- Ia-3 phase of In₂O₃ with antimony incorporated at 1.56% of its indium sites (4.8×10²⁰ dopants per cm³), neutral charge state, periodic dopant images, 6 O nearest neighbours, cell held at the pristine r2SCAN lattice: r²SCAN (remark: not checked against measurements) mean Δa/a0 (free cell) 0.122 %, lattice strain Δa/a0 normalised by the number of dopant atoms per unit volume 2.55 Å3, calculated band gap change due to dopant-induced lattice strain alone -0.021 eV